DFT results

r2SCAN+rVV10 gives a neutral vacant Al site (VAl) (next to 3 Co and 3 Cu) in Hf2CoCu3Al2 (space group P3m1, #156) (32-atom cell, from the pure elements) a formation energy E_f of 3.6 eV.
DFT (r2SCAN) predicts that a neutral Ar interstitial defect (Ar_i) in SrSn2Te3 (space group Pmc21, #26) (24-atom cell, from the pure elements) has a formation energy E_f of 2.2 eV.
PET-OMat-S (machine-learned potential) gives a neutral vacant Ag site (VAg) in Ba3MgAg2 (space group P4/mmm, #123) (24-atom cell, from the pure elements) a formation energy E_f of 0.6 eV.
DFT (PBEsol) predicts that a neutral vacant Te site (VTe) in rocksalt lead telluride (32-atom cell, Te-rich) (remark: doubtful) has a formation energy E_f of 2.1 eV.
DFT (r2SCAN) predicts that a neutral Al self-interstitial (Al_i) in Y2NiAl8 (space group P4/mmm, #123) (33-atom cell, from the pure elements) has a formation energy E_f of 1.4 eV.
r2SCAN+SOC predicts that a neutral Mo self-interstitial (Mo_i) in ordered W0.5Mo1.5C (space group P2, #3) (24-atom cell, from the pure elements) (remark: doubtful: it includes the strain energy of another functional's geometry) has a formation energy E_f of 6.3 eV.
r2SCAN+D3(BJ) gives a neutral Nb-on-Au antisite in Nb2RhAu2 (space group Immm) (35-atom cell, from the pure elements) a formation energy E_f of 0.6 eV.
DFT (PBEsol) predicts that a neutral vacant Cs site (VCs) in Cs2ZnS2 (space group Ibam, #72) (30-atom cell, from the pure elements) has a formation energy E_f of 2.9 eV.
hybrid DFT (HSE06) gives neutral antisite Ge on the Te sublattice (GeTe) (site 4 of 4) in Ge7SSe2Te4 (space group Cm, #8) (42-atom cell, from the pure elements) (remark: doubtful: it includes the strain energy of another functional's geometry) a formation energy E_f of 1.6 eV.
DFT (r2SCAN) predicts that a neutral La vacancy in Ba2La2NiTe2O12 (space group R-3) (38-atom cell, from the pure elements) has a formation energy E_f of 14.1 eV.
hybrid DFT (HSE06) predicts that a neutral vacant In site (VIn) in Sc4InGaN2 (space group P-6m2, #187) (32-atom cell, from the pure elements) (remark: doubtful: it includes the strain energy of another functional's geometry) has a formation energy E_f of 2.3 eV.
DFT (r2SCAN) predicts that a neutral vacant As site (VAs) in IrAsTe (space group Pmn21, #31) (24-atom cell, from the pure elements) has a formation energy E_f of 3.5 eV.
DFT (PBEsol) gives a neutral vacant Nb site (VNb) in Nb2PtPd9 (space group P4/mmm, #123) (24-atom cell, from the pure elements) (remark: doubtful) a formation energy E_f of 3.0 eV.
DFT (r2SCAN) predicts that a neutral vacant Rh site (VRh) in Ti4Rh3 (space group R-3, #148) (28-atom cell, Rh-rich) has a formation energy E_f of 2.3 eV.
DFT (r2SCAN) gives a neutral vacant Au site (VAu) in Li7AuN2 (space group Cmmm, #65) (40-atom cell, from the pure elements) a formation energy E_f of 0.9 eV.
DFT-LDA gives a neutral vacant Ge site (VGe) (site 5 of 7) in ordered Ge3.5Si1.5C2 (space group Cm, #8) (42-atom cell, from the pure elements) (remark: doubtful: it includes the strain energy of another functional's geometry) a formation energy E_f of -0.2 eV.